Calculated properties

Within r²SCAN+rVV10 with HSE06 band edges, a dinickel silicide (101) [Pnma] contact on SrCuAs(11-20) [P63/mmc] (remark: this method failed a lab check: a barrier's change between two metals on one substrate) is found to have an electron barrier of 0.51 eV and a hole barrier of 0.01 eV.
Within r²SCAN+rVV10 with HSE06 band edges, a molybdenum phosphide (10-10) [P-6m2] contact on ruthenium monosilicide (100) [P213] (remark: this method failed a lab check: a barrier's change between two metals on one substrate) is found to have an electron barrier of 0.40 eV and a hole barrier of 0.30 eV.
3C-SiC(110) covered by ErGa3 was studied in r²SCAN with HSE06 band edges (remark: this method failed its lab check; 4f levels left out), where its electron barrier equals 0.65 eV and its hole barrier equals 1.58 eV.
Within r²SCAN with HSE06 band edges, zinc oxide (0001) covered by ScRe2 (remark: this method failed its lab check) is found to have an electron barrier of -1.07 eV and a hole barrier of 3.57 eV.
a titanium monoboride (101) [Pnma] contact on hafnium disulfide (0001) [P-3m1] was studied in r²SCAN+rVV10 with HSE06 band edges (remark: this method failed a lab check: a barrier's change between two metals on one substrate), where its electron barrier equals 0.24 eV and its hole barrier equals 1.61 eV.
Within r²SCAN with HSE06 band edges, aluminum antimonide (110) covered by pentatitanium trisilicide (remark: this method failed a lab check: a barrier's change between two contacts on one III–V crystal; this method failed a lab check: a barrier's change between two nitrides or other such compounds on Si or Ge) is found to have an electron barrier of 0.87 eV and a hole barrier of 0.71 eV.
Within r²SCAN with HSE06 band edges, cadmium telluride (110) covered by gadolinium diboride (remark: this method failed its lab check; 4f levels left out) is found to have an electron barrier of 0.01 eV and a hole barrier of 1.24 eV.
Within r²SCAN with HSE06 band edges, ScAs on AlN(000-1) (remark: this method failed its lab check) is found to have an electron barrier of 2.64 eV and a hole barrier of 2.97 eV.
ilmenite-type zinc metatitanate (0001) covered by iridium(111) was studied in r²SCAN+rVV10 with HSE06 band edges, where its electron barrier equals 2.45 eV.
O-terminated diamond(111) covered by TaMoN was studied in r²SCAN with HSE06 band edges (remark: this method failed its lab check), where its electron barrier equals 2.80 eV and its hole barrier equals 2.50 eV.
Within r²SCAN+rVV10 with HSE06 band edges, cubic perovskite-type potassium magnesium fluoride (110) covered by palladium(111) is found to have an electron barrier of 4.12 eV.
Within r²SCAN+rVV10 with HSE06 band edges, fluorite-type cadmium fluoride (111) covered by Pt3Sn(111) is found to have an electron barrier of 0.93 eV.
Within r²SCAN+rVV10 with HSE06 band edges, a TiW(100) [Fd-3m] [bcc (100)] contact on OsAl2(001) [I4/mmm] (remark: this method failed a lab check: a barrier's change between two metals on one substrate) is found to have an electron barrier of 0.65 eV and a hole barrier of 0.39 eV.
Pm-3m RuAl(110) on F-43m AlSb(110) was studied in r²SCAN+rVV10 with HSE06 band edges (remark: this method failed a lab check: a barrier's change between two metals on one substrate), where its electron barrier equals 0.90 eV and its hole barrier equals 0.66 eV.
Ta(110) on Ca-ended CaZrO3(010) (orthorhombic perovskite structure) was studied in r²SCAN+rVV10 with HSE06 band edges, where its electron barrier equals 0.94 eV.
Within r²SCAN+rVV10 with HSE06 band edges, a cobalt monosilicide (110) [P213] contact on Ba2ZnN2(110) [I4/mmm] (remark: this method failed a lab check: a barrier's change between two metals on one substrate) is found to have an electron barrier of -0.05 eV and a hole barrier of 1.23 eV.
β-Ga2O3(001) covered by vanadium diboride was studied in r²SCAN with HSE06 band edges (remark: this method failed its lab check), where its electron barrier equals 0.20 eV and its hole barrier equals 3.99 eV.
Within r²SCAN with hybrid band edges, the a-Si0.5Sr0.5O1.09N0.27–gallium nitride interface (remark: a learned potential made the glass; this method failed a lab check: barrier for electrons) is found to have an electron barrier of 2.059 eV.
Within r²SCAN+rVV10 with HSE06 band edges, Pb(111) on Sn-ended CaSnO3(010) (orthorhombic perovskite structure) is found to have an electron barrier of 1.09 eV.
Within r²SCAN with HSE06 band edges, SiGe(001) covered by ScNi2 (remark: this method failed its lab check) is found to have an electron barrier of 0.30 eV and a hole barrier of 0.73 eV.
Within r²SCAN+rVV10 with HSE06 band edges, Ir(001) on YF3(010) (β-YF3 structure) is found to have an electron barrier of 4.38 eV.
Within r²SCAN with HSE06 band edges, YRh5 on InP(001) (remark: this method failed its lab check) is found to have an electron barrier of 0.13 eV and a hole barrier of 1.20 eV.
Within r²SCAN+rVV10 with HSE06 band edges, M′-fergusonite-type yttrium tantalate (010) covered by titanium nitride (001) is found to have an electron barrier of 0.61 eV.
Within r²SCAN with HSE06 band edges, PdGe on SiGe(001) is found to have an electron barrier of 0.88 eV and a hole barrier of 0.16 eV.